DFT results

Calculations on the initial uptake of WF6 after the inhibitor acetic acid (100 Pa; a layer with a one-molecule gap in each cell wherever it stays) on clean TiN(100) versus amorphous Al₂O₃ with a surface OH density of 7.2 per nm² (partial pressure of the precursor: 10 Pa) with transition-state theory on rev-vdW-DF2//r²SCAN+rVV10 (no better than guessing on published processes) (remark: this method missed its lab check on sticking probabilities; first steps on ideal surfaces, not a film's selectivity; one patch of a glass that a learned potential made; the limits are for a further step that takes 1 s or no time; the slab has a lower form; this approach missed its lab check on selectivity; uptake on TiN(100) is rough) yield a log₁₀ of uptake rate on TiN(100) over Al₂O₃ (lower limit, 250 °C) of -4.1 and an upper bound of the log10 uptake-rate ratio of TiN(100) to Al₂O₃ at 250 °C of 18.3.